Calculated properties

We ran rVV10 on La2H2ClI3 (P3m1) and found that its ΔEf is -1.7 eV atom⁻¹. We ran SevenNet-l3i5 (machine-learned potential) on Ca2AuB (R3m) and found that its softest optical mode frequency at q = 0 (negative if unstable) is 132.7 cm-1. We ran r²SCAN on TiAs2O6F2 (P-3) (remark: doubtful) and found that its electron effective mass is 2.09 m₀. When PtNi (R-3m) is calculated with PBEsol+DMFT, the largest paramagnetic-state d-shell local moment at long times is 0.520 Bohr magnetons, the largest instantaneous d-electron local moment is 1.056 Bohr magnetons and the QP mass enhancement is 2.355. We ran r²SCAN on Ir2In2B (Immm) (at 4.5 GPa) and found that its d_max from Ir to its first coordination shell is 2.111 Å and its volumetric change is -2.570 %. We ran PET-OMAD-S (machine-learned potential) on Mg2Y (I4/mmm) (remark: doubtful: it relaxed to a cell whose proportions differ from the given one's by over 8%) and found that its VRH shear modulus G is 21.50 GPa, its Young's modulus E in the Hill approximation is 54.10 GPa, its C11 is 55.48 GPa, its C12 is 21.76 GPa, its C13 is 33.22 GPa and its C33 is 48.21 GPa. When AuCu4In (F-43m) is calculated with LDA, the ΔEf is 0.0 eV atom⁻¹. We ran LDA on Bi2Sb2SeSTe4 (P2/m) and found that its bulk elastic modulus is 40 GPa. When ZrVSi (P4/nmm) is calculated with HISS+SOC, the calculated electronic band gap is 0.0 eV. We ran SCAN+rVV10 on CsCl-type YCu and found that its calculated electronic band gap is 0.0 eV. When YCu (Pm-3m) is measured, the band gap is 0 eV (B2 (CsCl type), a metal, no gap). When CrPdFe2Ni2 (Imm2) is calculated with r²SCAN (remark: not the ground state; doubtful: two programs disagree under PBEsol), the N(E) within ~0.4 eV of EF is 0.827 states/eV per atom, the spin polarization near the Fermi level is -13.82 %, the largest local spin magnetic moment μ_spin is 3.432 Bohr magnetons and the formation energy referenced to the F-43m phases of CrPdNi4 and CrPdFe4 is -75.46 meV atom⁻¹. We ran r²SCAN on Hg4CdS5 (R3m) and found that its average volume per atom is 26 Å³/atom. When HfNi5 (F-43m) is calculated with HSE06, the ΔEf is -0.3 eV atom⁻¹. We ran r²SCAN on Rb4HCl3 (Cmmm) and found that its softest optical mode frequency at q = 0 (negative if unstable) is 40.55 cm-1, its average high-frequency dielectric constant is 2.320 and its n_avg (long-wavelength limit, mean over directions) is 1.523. We ran SevenNet-0 (machine-learned potential) on MgCu2SnTe3Se (Cm) and found that its ΔEf is -0.4 eV atom⁻¹. We ran r²SCAN on BiO2 (C2/c) (-2.4% uniaxial strain along [100], other dimensions held) and found that its E_strained − E_unstrained is 5.338 meV atom⁻¹ and its stress along the uniaxial loading direction (positive for tension) is -5.133 GPa. We ran r²SCAN on In4NP2As (R3m) (pressurized to 6 GPa) (remark: without LO-TO splitting) and found that its highest phonon wavenumber at q = 0 (without LO–TO splitting) is 533 cm-1. We ran GFN1-xTB (tight binding) on In4GaP4As (I-4m2) and found that its bulk elastic modulus is 67 GPa. When Mg2Mn2S3Te (Pm) is calculated with HSE06, the ΔEf is -1.2 eV atom⁻¹. When HfTiCu (I4mm) (ε = +3% along [100], all other strain components zero) is calculated with HSE06, the N(E) within ~0.2 eV of EF is 0.368 states/eV per atom, the Fermi velocity averaged over the Fermi surface is 4.257 10⁵ m/s, the E_strained − E_unstrained is 9.169 meV atom⁻¹ and the stress along the uniaxial loading direction (positive for tension) is 5.723 GPa. We ran DD-RSH-CAM on AgInSO5 (C2/c) and found that its calculated electronic band gap is 5.5 eV. We ran HISS on FePt2Hg (P4/mmm) and found that its calculated electronic band gap is 0.0 eV. When CsAuF6 (R-3) (-3% biaxial strain in the (10-10) plane) is calculated with HSE06, the calculated electronic band gap is 4.5 eV. When GaAlBP3 (P3m1) (pressurized to 4 GPa) is calculated with HSE06, the calculated lowest direct bandgap is 2.081 eV.